Computed values

At the ωB97X-D3(BJ) level, gaseous HfF4(OH2) (name: aquatetrafluorohafnium) shows a widest angle at hafnium between Hf–F and Hf–O bonds of 172 °.